1. orthorhombic CaTa2O6, temperature: 300 K: r2SCAN meta-GGA wavenumber below which vibrational modes carry 50% of the heat current 80 cm^-1, wavenumber below which vibrational modes carry 90% of the heat current 162 cm^-1
2. trigonal ScSiTe3 in P-31m, temperature: 600 K: r2SCAN+rVV10 wavenumber below which vibrational modes carry 50% of the heat current 38 cm^-1, wavenumber below which vibrational modes carry 90% of the heat current 70 cm^-1
3. α-AgSbS2 in C2/c, at 300 K: r2SCAN meta-GGA wavenumber below which vibrational modes carry 50% of the heat current 21 cm^-1, wavenumber below which vibrational modes carry 90% of the heat current 88 cm^-1
4. orthorhombic Cu2NiO3 in Pmmn, temperature: 300 K: r2SCAN+U wavenumber below which vibrational modes carry 50% of the heat current 57 cm^-1, wavenumber below which vibrational modes carry 90% of the heat current 201 cm^-1
5. triclinic CaZn2(PO4)2 in P-1, temperature: 600 K: r2SCAN meta-GGA wavenumber below which vibrational modes carry 50% of the heat current 45 cm^-1, wavenumber below which vibrational modes carry 90% of the heat current 161 cm^-1
6. rhombohedral Sr6N2Te3 in R-3c, temperature: 600 K: r2SCAN+rVV10 wavenumber below which vibrational modes carry 50% of the heat current 38 cm^-1, wavenumber below which vibrational modes carry 90% of the heat current 138 cm^-1
7. Zn2P2S7 in C2, at 600 K: r2SCAN meta-GGA wavenumber below which vibrational modes carry 50% of the heat current 38 cm^-1, wavenumber below which vibrational modes carry 90% of the heat current 66 cm^-1
8. trigonal Cu2Al3 in P-3m1, temperature: 300 K: r2SCAN meta-GGA wavenumber below which vibrational modes carry 50% of the heat current 81 cm^-1, wavenumber below which vibrational modes carry 90% of the heat current 149 cm^-1
9. NiGe3P4 in I-42m, at 600 K: r2SCAN meta-GGA wavenumber below which vibrational modes carry 50% of the heat current 73 cm^-1, wavenumber below which vibrational modes carry 90% of the heat current 128 cm^-1
10. rhombohedral Hf2Ru3Sb2 in R3m, temperature: 300 K: r2SCAN meta-GGA wavenumber below which vibrational modes carry 50% of the heat current 72 cm^-1, wavenumber below which vibrational modes carry 90% of the heat current 158 cm^-1
11. chalcopyrite AgAlS2, temperature: 300 K: r2SCAN meta-GGA wavenumber below which vibrational modes carry 50% of the heat current 39 cm^-1, wavenumber below which vibrational modes carry 90% of the heat current 328 cm^-1
12. tetragonal SnGe2O4 in P42/mbc, temperature: 600 K: r2SCAN meta-GGA wavenumber below which vibrational modes carry 50% of the heat current 44 cm^-1, wavenumber below which vibrational modes carry 90% of the heat current 138 cm^-1
13. cubic Ba2FeNbO6 in Fm-3m, temperature: 300 K: r2SCAN+U wavenumber below which vibrational modes carry 50% of the heat current 85 cm^-1, wavenumber below which vibrational modes carry 90% of the heat current 266 cm^-1
14. orthorhombic SrCaMgSbAs in Cmc21, temperature: 600 K: r2SCAN+rVV10 wavenumber below which vibrational modes carry 50% of the heat current 44 cm^-1, wavenumber below which vibrational modes carry 90% of the heat current 99 cm^-1
15. Sc2SeS2 in Immm, at 300 K: r2SCAN meta-GGA wavenumber below which vibrational modes carry 50% of the heat current 67 cm^-1, wavenumber below which vibrational modes carry 90% of the heat current 180 cm^-1
16. MgZn3O4 in Pmn21, at 600 K: r2SCAN meta-GGA wavenumber below which vibrational modes carry 50% of the heat current 68 cm^-1, wavenumber below which vibrational modes carry 90% of the heat current 133 cm^-1
17. double perovskite Sr2DyRuO6, temperature: 600 K: r2SCAN meta-GGA wavenumber below which vibrational modes carry 50% of the heat current 60 cm^-1, wavenumber below which vibrational modes carry 90% of the heat current 187 cm^-1
18. monoclinic Cs2SiSe4 in C2/m, temperature: 300 K: r2SCAN+rVV10 wavenumber below which vibrational modes carry 50% of the heat current 22 cm^-1, wavenumber below which vibrational modes carry 90% of the heat current 49 cm^-1
19. monoclinic LiSrC3O3N3 in C2/c, temperature: 600 K: r2SCAN meta-GGA wavenumber below which vibrational modes carry 50% of the heat current 64 cm^-1, wavenumber below which vibrational modes carry 90% of the heat current 196 cm^-1
20. orthorhombic Sr2AlVO5 in Ima2, temperature: 300 K: r2SCAN+U wavenumber below which vibrational modes carry 50% of the heat current 61 cm^-1, wavenumber below which vibrational modes carry 90% of the heat current 312 cm^-1
21. orthorhombic MnOSe in Pnma, temperature: 300 K: r2SCAN+rVV10 wavenumber below which vibrational modes carry 50% of the heat current 67 cm^-1, wavenumber below which vibrational modes carry 90% of the heat current 132 cm^-1
22. Ge2SeS in P21/m, at 300 K: r2SCAN+rVV10 wavenumber below which vibrational modes carry 50% of the heat current 52 cm^-1, wavenumber below which vibrational modes carry 90% of the heat current 110 cm^-1
23. rhombohedral ordered ZnTe0.25Se0.75 in R3m, temperature: 300 K: r2SCAN+rVV10 wavenumber below which vibrational modes carry 50% of the heat current 40 cm^-1, wavenumber below which vibrational modes carry 90% of the heat current 91 cm^-1
24. tetragonal AgCuAl2Te4 in I-42m, temperature: 300 K: r2SCAN+rVV10 wavenumber below which vibrational modes carry 50% of the heat current 29 cm^-1, wavenumber below which vibrational modes carry 90% of the heat current 95 cm^-1